Calculated properties

rhombohedral Zn₂InAl₃O₈ [R3̄m] by HSE06 => theoretical direct gap Eg,dir 4.732 eV
trigonal InAlSb₂ [P3m1] by r2SCAN => theoretical direct gap Eg,dir 0.707 eV
monoclinic Cd₃S₂Se [Cm], under biaxial strain of -1.5% in the (100) plane by HSE06@PBE => theoretical direct gap Eg,dir 1.755 eV
tetragonal ScSbO₄ [I4̄] by revPBE+D3(BJ)-ATM => theoretical direct gap Eg,dir 3.598 eV
monoclinic HfSnO₄ [P2₁/m], under biaxial strain of -1% in the (010) plane by PBEsol => theoretical direct gap Eg,dir 2.786 eV
monoclinic TaNbBi₂O₁₀ [Pm] by HSE06 => theoretical direct gap Eg,dir 1.687 eV
ZrSnS₄, two-dimensional (2D) nanosheet by LDA => theoretical direct gap Eg,dir 0.767 eV
InAl3PAs3 [Pm] by PBEsol => theoretical direct gap Eg,dir 1.185 eV
trigonal MgZnSe₂ [P3m1] by HSE06@PBE => theoretical direct gap Eg,dir 2.553 eV
tetragonal HfZr₃O₈ [P4̄m2] by B3LYP => theoretical direct gap Eg,dir 6.062 eV
cubic caesium lead fluoride [Pm3̄m] by r2SCAN => theoretical direct gap Eg,dir 3.182 eV
cubic Cu₄OS [P4̄3m], uniaxial strain ∥ [111]: +2%, transverse dimensions constant by PBE => theoretical direct gap Eg,dir 1.104 eV